crystal & symmetry & case & functional & remark & electron effective mass [m_0] & experimental value \\
\hline
SnO2 & I4/m & +1.6% uniaxial strain along [001] & vdW-DF-cx & - & 0.28 & unstrained SnO2 (P42/mnm): electron mass = 0.3 m_e (density-of-states) \\
Ba$_{2}$TiSnO$_{6}$ & Fm$\bar{3}$m & - & WC & - & 0.45 & - \\
InAlO$_{3}$ & R32 & - & PBE+D3(BJ) & - & 0.25 & - \\
Ga2Al2SbPAs2 & Aem2 & -4.5% biaxial strain in the (010) plane & mBJ & - & 0.25 & - \\
PbBi2SnO6 & R32 & at 6 GPa & mBJ & - & 1.08 & - \\
NaLi$_{2}$F$_{3}$ & I4/mmm & uniaxial strain ε = +1% along [001] & DFT-PBE & - & 0.73 & - \\
In3V3N8 & Pm & - & DFT (LDA) & - & 1.32 & - \\
CsKI$_{2}$ & P$\bar{3}$m1 & - & DFT-PBEsol & - & 0.31 & - \\
GaAl$_{3}$N$_{4}$ & P3m1 & (0001) biaxial strain, ε$_{∥}$ = +3%, ε$_{⊥}$ = 0 & DFT-PBEsol & - & 0.24 & - \\
forsterite (Mg$_{2}$SiO$_{4}$) & - & external pressure of 7.5 GPa & DFT-PBE & - & 0.42 & - \\
In$_{2}$GeSiO$_{7}$ & Cm & - & DFT-PBE & - & 0.29 & - \\
GeSiO$_{4}$ & I4$_{1}$md & uniaxial strain ε = -0.5% along [110] & DFT-PBEsol & - & 0.34 & - \\
Na$_{2}$O & Pnma & - & DFT-PBE & - & 0.30 & - \\
Cs2NaBiI6 & Fm-3m & -0.75% biaxial strain in the (111) plane & DFT-PBE & doubtful & 0.33 & - \\
CdInAlSe$_{4}$ & - & two-dimensional structure, same cell size and shape as CdInAlS$_{4}$ & DFT-PBE & - & 0.16 & - \\
RbLaAu$_{4}$O$_{8}$ & I$\bar{4}$ & -1.2% equibiaxial strain in (001) & DFT-PBEsol & doubtful: the k-points may have missed a band edge, or a crossing of bands & 1.22 & - \\
Sn3GeSi2N8 & Imm2 & +3.38% shear strain between [001] and [010] & DFT (LDA) & - & 0.19 & - \\
PbZrO2Se & P4/mmm & at 15 GPa & DFT-PBEsol & doubtful: the cell may not be fully relaxed & 0.11 & - \\
Pb$_{3}$Sn$_{2}$TiO$_{9}$ & Pm & - & DFT (r2SCAN) & - & 0.45 & - \\
Tl3AsS3 & R3m & -2% biaxial strain in the (11-20) plane & rSCAN & - & 0.50 & - \\
SnSi4C5 & I-4m2 & +1.5% biaxial strain in the (100) plane & DFT (LDA) & - & 0.30 & - \\
NaBiTiSnO6 & R3 & -2% uniaxial strain along [11-20] & SCAN & - & 0.75 & - \\
Li2SiWO6 & P4/m & - & DFT-PBEsol & doubtful & 0.82 & - \\
B$_{2}$NP & Amm2 & - & DFT (LDA) & - & 0.44 & - \\